First-principles data

r²SCAN+SOC gives Ga substituting for Al (Ga(Al)) (10-fold site) in tetragonal ScV₄Al₈ (I4/mmm) (1 in 16) an energy of substitution of -0.06 eV.
MS-PBEl gives Cd substituting for In (CdIn) in tetragonal In₂GaAs₂Sb (I4̄m2) (1 in 10) (remark: doubtful: it includes the strain energy of another functional's geometry) an energy of substitution of 0.52 eV.
DFT-HSE06 gives Si substituting for Ge (SiGe) in hexagonal Ti₃Ir₂Ge₃ (P6̄2m) (1 in 9) an energy of substitution of -0.25 eV.
DFT-HSE06 predicts that Ba substituting for Sr in SrCaZn2Sn2 (P3m1) (1 in 4) (remark: doubtful: it relaxed to a cell whose proportions differ from the given one's by over 8%) has an energy of substitution of -0.06 eV.
r²SCAN+D4 gives Sb substituting for Bi in CaBiS2Cl (C2/m) (1 in 6) (remark: doubtful: it includes the strain energy of another functional's geometry) an energy of substitution of 0.36 eV.
DFT-r2SCAN gives In substituting for Cd (InCd) (next to 2 S, 1 Se and 1 Te) in triclinic Cd₆S₄SeTe (P1) (1 in 12) an energy of substitution of 0.93 eV.
PET-OMat-S (machine-learned potential) predicts that La substituting for Y (LaY) in trigonal Mg₃Y₃Ir₂Zn (P31m) (1 in 9) has an energy of substitution of 0.12 eV.
BEEF-vdW predicts that Ru substituting for Co (RuCo) (next to 4 B, 2 Co and 9 Ni) in orthorhombic FeCo₄Ni₃B₄ (Amm2) (1 in 12) (remark: doubtful: it includes the strain energy of another functional's geometry) has an energy of substitution of 0.50 eV.
DFT (LDA) predicts that Ge substituting for Sb in CsRbCd2Sb2 (P-3m1) (1 in 8) (remark: doubtful: it includes the strain energy of another functional's geometry) has an energy of substitution of 1.35 eV.
DFT-HSE06 gives Cd substituting for Ag in YRhAuAg (Pmmm) (1 in 8) an energy of substitution of 0.32 eV.
optPBE-vdW predicts that Ta substituting for Sc (TaSc) in trigonal ScNi₂P₂ (P3̄m1) (1 in 6) (remark: doubtful: it includes the strain energy of another functional's geometry) has an energy of substitution of 1.52 eV.
r²SCAN+D3(BJ) predicts that I substituting for Se (I(Se)) (site 2 of 7) in monoclinic ordered VPtS₀.₅Se₃.₅ (Pm) (1 in 14) has an energy of substitution of -0.12 eV.